Calculated properties

compound  case  functional  remark  isotropic ¹³⁷Ba hyperfine coupling a [MHz]  anisotropic ¹³⁷Ba hyperfine parameter b (A∥ = a + 2b) [MHz]
m-HfO₂  Ba_Hf–W_Hf, charge -2, spin 1, about C1 symmetry, nucleus: Ba with 8 O at 2.35 to 3.34 Å, part of the defect, 3.38 Å from the atom with the most spin  PBEsol on HSE06 geometries  the isotropic part lacks core polarization  4.22  0.61